{"formula": "amorphous InGaZnO_x (In/Ga/Zn molar ratio 4/1/1)", "case": "O atom (bonded to 2 In, 1 Ga and 1 Zn at 1.98 to 2.15 Å), melt-quench model no. 4, without defects", "xc": "LAK on r²SCAN geometries", "remark": "such values missed their lab check; a learned potential made the glass", "oxygen-17 quadrupolar coupling C_Q [MHz]": -2.66}
{"formula": "splitting of chemisorbed SiFI into adsorbed SiF and an iodine adatom on Si-terminated WSi2(112) with the tetragonal structure", "xc": "harmonic transition-state theory on r²SCAN+rVV10//rev-vdW-DF2", "remark": "the same calculation in rev-vdW-DF2 missed its lab check on barriers; the saddle is mainly another motion than the bond's breaking", "log10 k_f(200 °C) in s⁻¹": 11.4, "log10 k_f(300 °C) in s⁻¹": 11.6, "log10 k_f(400 °C) in s⁻¹": 11.7}
{"formula": "H adatom on free-standing monolayer GaS", "xc": "rev-vdW-DF2", "remark": "the same atoms are lower as another defect; not checked against measurements", "neutral defect formation energy referenced to H2 gas [eV]": 1.78}
{"formula": "Al(CH3)3Cl* + Rh(PF3)2* -> Rh(CH3)(PF3)2* + Al(CH3)2Cl* on Al/Rh-terminated RhAl (110)", "xc": "optB88-vdW//rev-vdW-DF2", "remark": "this method puts whole depositions too far uphill; a pose with a barely broken bond is lower", "ΔE of reaction with adsorbates at infinite separation [eV]": -0.11}
{"formula": "rearranged fluorinated rutile TiO2(110) with F at terminal and bridging sites, after HF adsorption to a coverage of 3.5 nm⁻²", "case": "1.15 nm² supercell", "xc": "r²SCAN+rVV10", "remark": "a rebuilt layer, which a real surface needn't reach; from a provisional projection; sensitive to the slab's thickness", "⟨ICOHP⟩ of F–Ti bonds, added F bound to 1 Ti [eV]": -5.59, "average F–Ti ICOBI of added F atoms coordinated to 1 Ti": 0.81}
{"formula": "methylated a-SiO2 (SiOCH model) with 2.8 Si-CH3 and 1.4 OH per nm²", "case": "bis(diethylamino)silane adsorbed, surface cell area 1.45 nm²", "xc": "ωB97M-V//r²SCAN+rVV10", "remark": "not checked against measurements; one patch of a glass that a learned potential made; the slab may have a lower form", "molecular adsorption energy, E(surface + molecule) − E(surface) − E(molecule) [eV]": -1.06}
{"formula": "an isolated pair of neutral Mn and Pt atoms", "case": "lowest electronic state found, classical scattering by the repulsive part of the potential, Pt striking Mn at rest, by laboratory energy", "xc": "scalar-relativistic r²SCAN", "remark": "not checked against measurements", "stopping cross section due to elastic nuclear collisions at 455 eV [eV Å²]": 648, "stopping cross section due to elastic nuclear collisions at 1365 eV [eV Å²]": 1270, "stopping cross section due to elastic nuclear collisions at 4551 eV [eV Å²]": 2460, "stopping cross section due to elastic nuclear collisions at 13653 eV [eV Å²]": 4090}
{"formula": "fcc Ir(111)/N-terminated NaCl-type TiN(111) (15 atomic layers)/fcc Ir(111) stack", "case": "bottom layer first, near-coincidence cell with 16, 13 and 16 surface unit cells, strain no more than 0.5%, twist angles between neighbouring crystals' close-packed directions θ_1 = 14°, θ_2 = 14°, leads mutually twinned", "xc": "LAK + Landauer transport", "remark": "the same calculation in r2SCAN missed its lab check on sharp joins of pure metals; an idealized interface; a lower structure may exist", "area-normalized resistance [fΩ m²]": 2.87, "average probability of electron reflection [%]": 84.1, "ballistic Landauer conductance per unit area [×10¹⁵ S/m²]": 0.2934}
{"formula": "saddle point for the gas-phase MoO2I2 + Zn(C2H5)2 → MoO2(C2H5)I + Zn(C2H5)I ligand-exchange reaction", "case": "on the singlet potential energy surface", "xc": "ωB97X-D3(BJ)", "Mo-I distance (breaking bond) [Å]": 2.62, "Mayer bond order of the scissile molybdenum–iodine bond": 1.07, "Zn-C distance (breaking bond) [Å]": 2.00, "Mayer bond order of the scissile zinc–carbon bond": 0.89, "incipient Mo–C bond distance [Å]": 3.03, "Mayer bond order of the incipient Mo···C bond": 0.15}
{"formula": "gallium mononitride (GaN)", "case": "Au_{Ga} defect, total magnetization (μB): 2 for q = 0, 1 for q = -1", "xc": "DD-r²SCAN + one-dimensional multiphonon theory with HSE06 coupling", "remark": "from an extrapolated curve; other routes probably dominate; such values missed their lab check badly, and real capture can be far faster", "direct NMP electron capture cross section, 300 K, charge state 0 [cm²]": 7e-24, "σ_p (direct multiphonon, 300 K, q = -1) [cm²]": 7.9e-22}
{"formula": "amorphous phase of InGaZnO4 (3 K/ps quench)", "case": "O atom (bonded to 3 Ga; 2.52 Å from the defect) at an O vacancy holding one H (charge +1; as H on metal; the missing O was bonded to 2 Ga and 1 Zn; nearest metals Ga at 1.8 Å, Ga at 2.0 Å, Zn at 2.7 Å, Zn at 2.9 Å and Zn at 3.2 Å)", "xc": "LAK on r²SCAN geometries", "remark": "such values missed their lab check; a learned potential made the glass", "oxygen-17 quadrupolar coupling C_Q [MHz]": 4.56}
{"formula": "dimerized Si(100) (2×1) fully covered by OH/H pairs, one per dimer, with the OH groups in line along one side of the row", "case": "Hf atom (in C6H16HfN2; bonded to 2 N, and to 2 O of the surface) of the adsorbed product of the step O-H* + O-Hf(NEtMe)3* → (O)2Hf(NEtMe)2* + HNEtMe (earlier: Hf(NEtMe)4 binds at O-H and loses NEtMe as HNEtMe), adsorbate coverage of 0.85 per nm²", "xc": "PBEsol ΔSCF on r²SCAN+rVV10 geometries", "remark": "not checked against measurements; the product may have lower forms; less sure, as electrons probably drifted into a level that the hole pulls down; less sure for a transition metal in a compound", "Hf 4f7/2 core-level shift with respect to Hf bound to 4 N in gas-phase TEMAH [eV]": 0.08}
{"formula": "Hf0.5Zr0.5O2:Be (Pca2₁, 6.25% cation-site substitution, 3.12% of O sites vacant for charge balance)", "case": "zero stress, one Hf15Zr15Be2O62 SQS supercell, coherent switching, oxygen moving across the cation planes, Pbcm pathway", "xc": "DFT (r2SCAN)", "remark": "the same calculation in r2SCAN+rVV10 missed its lab check; real films switch at far lower fields", "intrinsic switching field from the maximum slope of the energy path, forward [MV/cm]": 21.3, "backward intrinsic coercive field (maximum-slope estimate from the switching path) [MV/cm]": 22.6}
{"formula": "a-Ga2O3", "case": "Ga atom (bonded to 4 O; 3.43 Å from the defect) at an O vacancy (charge +2; the missing O was bonded to 3 Ga; nearest metals Ga at 2.2 Å, Ga at 2.4 Å, Ga at 2.7 Å, Ga at 3.4 Å and Ga at 3.5 Å)", "xc": "LAK on r²SCAN geometries", "remark": "such values missed their lab check; a learned potential made the glass", "nuclear quadrupole coupling constant C_Q of ⁷¹Ga [MHz]": 22.1}
{"formula": "amorphous InZnO_x (In/Zn = 1/1)", "case": "Zn atom (neighbours O at 1.89, 1.93 and 1.99 Å; H at 1.66 Å; nearest metal Zn at 2.95 Å; 1.66 Å from the defect) at interstitial H (charge -1; as H on metal; nearest metals Zn at 1.7 Å, In at 1.9 Å, Zn at 2.5 Å, Zn at 3.2 Å and In at 3.3 Å)", "xc": "HSE06 on r²SCAN geometries", "remark": "such values missed their lab check; a learned potential made the glass; usually not the lowest form at this charge", "⁶⁷Zn NQCC (C_Q) [MHz]": 20.8, "quadrupolar asymmetry parameter η_Q": 0.47}
{"formula": "Cl-covered Si0.5Ge0.5(100)-(2×1) in which both atoms of every dimer carry one Cl each", "case": "reaction Cl* + SiH4 → H* + SiH3Cl, surface cell area 1.22 nm²", "xc": "optB88-vdW//r²SCAN+rVV10", "remark": "r2SCAN+rVV10 missed its lab check on barriers; one random arrangement of the alloy", "activation energy from the adsorbed state [eV]": 1.24, "E_TS relative to the separated reactants [eV]": 1.05}